Calculated properties

a-Al-Ti-Hf-O (cation ratio Al:Ti:Hf = 69:24:7) by r2SCAN+rVV10 (remark: a learned potential made the glass) => density (d) 3.961 g/cm³, Young modulus 158 GPa, mean coordination of the cations 4.99, bond length (mean) 1.875 Å, energy of formation -3.27 eV/atom
a-Al-Zr-Hf-O (cation ratio Al:Zr:Hf = 56:25:19) by r2SCAN+rVV10 (remark: a learned potential made the glass) => density (d) 5.160 g/cm³, Young modulus 138 GPa, mean coordination of the cations 5.34, bond length (mean) 1.969 Å, energy of formation -3.43 eV/atom